{"compound": "La4O4Se2S", "space_group": "Amm2", "system": "neutral Se vacancy, Se-rich", "method": "r2SCAN", "E_f [eV]": 0.71}
{"compound": "AgCa6Ni2", "space_group": "Immm, orthorhombic", "system": "neutral missing Ag atom, silver-rich environment, lattice site 2d at (x, y, z) = (0.5, 0, 0.5)", "method": "r2SCAN", "E_f [eV]": 0.81}
{"compound": "beta-B3Si", "system": "neutral missing B atom, 8h site at (0, 0.07, 0.28), B-rich conditions", "method": "r2SCAN", "E_f [eV]": 3.26}
{"compound": "Ba3CaSn2", "space_group": "Ibam", "system": "neutral Sn vacancy, Sn-rich", "method": "r2SCAN", "E_f [eV]": 2.70}
{"compound": "O7P2Pt", "space_group": "P21/c, monoclinic", "system": "neutral missing P atom, Wyckoff 4e, x = 0.07, y = 0.18, z = 0.32, phosphorus-rich growth conditions", "method": "r2SCAN", "E_f [eV]": 11.07}
{"compound": "LiMg2Tl", "space_group": "Fm-3m, cubic", "system": "neutral missing Tl atom, Tl-rich regime", "method": "r2SCAN", "E_f [eV]": 1.27}
{"compound": "Pd2Se3Tl", "space_group": "P-3m1, trigonal", "system": "neutral missing Pd atom, Wyckoff 3e, x = 0.5, y = 0, z = 0, palladium-rich growth conditions", "method": "r2SCAN", "E_f [eV]": 1.88}
{"compound": "O3PdSr2", "space_group": "Immm, orthorhombic", "system": "neutral missing Pd atom, Pd-rich regime", "method": "r2SCAN", "E_f [eV]": 1.89}
{"compound": "Al8Cu4Pr", "space_group": "I4/mmm, tetragonal", "system": "neutral missing Al atom, Al-rich chemical potentials, position 8j, (x, y, z) = (0.28, 0.5, 0)", "method": "r2SCAN", "E_f [eV]": 0.73}
{"compound": "BiRhSe", "space_group": "P213, cubic", "system": "neutral missing Rh atom, Rh-rich regime", "method": "r2SCAN", "E_f [eV]": 2.45}
{"compound": "BCo4La", "space_group": "P6/mmm, hexagonal", "system": "neutral missing B atom, B-rich regime", "method": "r2SCAN", "E_f [eV]": 1.81}
{"compound": "ilmenite-type CuO3V", "space_group": "R-3, rhombohedral", "system": "neutral missing Cu atom, Cu-rich regime", "method": "r2SCAN", "E_f [eV]": 0.41}
{"compound": "rankinite (Ca3O7Si2)", "system": "neutral missing Si atom, Wyckoff 4e, x = 0.43, y = 0.73, z = 0.3, silicon-rich growth conditions", "method": "r2SCAN", "E_f [eV]": 11.92}
{"compound": "O3W", "space_group": "P21/c, monoclinic", "system": "neutral missing O atom, Wyckoff 4e, x = 0.25, y = 0.18, z = 0.49, oxygen-rich growth conditions", "method": "r2SCAN", "E_f [eV]": 3.79}
{"compound": "Ga2Y", "space_group": "P6/mmm, hexagonal", "system": "neutral missing Y atom, Y-rich regime", "method": "r2SCAN", "E_f [eV]": 4.01}
{"compound": "Ca2RuO4", "space_group": "P21/c", "system": "neutral Ca vacancy, Ca-rich", "method": "r2SCAN", "E_f [eV]": 5.79}
{"compound": "La3Ni2Pt2Ge4", "space_group": "Immm", "system": "neutral Ge vacancy, site 4i at 0 0 0.45, Ge-rich", "method": "r2SCAN", "E_f [eV]": 2.03}
{"compound": "CuAl2-type FeGe2", "system": "neutral missing Fe atom, Fe-rich regime", "method": "r2SCAN", "E_f [eV]": 1.16}
{"compound": "Ir3O12Sr5", "space_group": "P-62m, hexagonal", "system": "neutral missing Sr atom, strontium-rich environment, lattice site 3f at (x, y, z) = (0.28, 0, 0)", "method": "r2SCAN", "E_f [eV]": 5.66}
{"compound": "La3YIr8", "space_group": "R3m", "system": "neutral Y vacancy, Y-rich", "method": "r2SCAN", "E_f [eV]": 3.17}
{"compound": "Ta6C3N", "space_group": "R3", "system": "neutral C vacancy, site 3a at 0 0 0.91, C-rich", "method": "r2SCAN", "E_f [eV]": 1.15}
{"compound": "C4H8N2O3", "space_group": "P21/c, monoclinic", "system": "neutral missing O atom, Wyckoff 4e, x = 0.02, y = 0.2, z = 0.75, oxygen-rich growth conditions", "method": "r²SCAN+rVV10", "E_f [eV]": 4.53}
{"compound": "B2 RuV", "space_group": "Pm-3m, cubic", "system": "neutral missing vanadium atom, V-rich regime", "method": "r2SCAN", "E_f [eV]": 1.43}
{"compound": "LiInO2", "space_group": "I41/amd", "system": "neutral Li vacancy, Li-rich", "method": "r2SCAN", "E_f [eV]": 4.66}